We ran PBEsol on PbSi2Ge2O9 (Ama2) (remark: doubtful: the cell and its end members may not have kept one structure) and found that its excess enthalpy over a mechanical mixture of P-6c2 PbSi4O9 and P-6c2 PbGe4O9 is 18.73 meV/atom.